DFT results

Compound & System & Functional & Remark & Shortest interfacial O-In bond, adsorbate O to substrate In [Å] & Shortest interfacial O-P bond, adsorbate O to substrate P [Å] & Largest change in d(O–O) from the free to the adsorbed molecule [Å] \\
\hline
O$_{2}$ on an initially clean (110) surface of InP & molecularly adsorbed at 0.68 per nm² & r2SCAN+rVV10 & a bond of the surface opens & 2.14 & 1.68 & 0.341 \\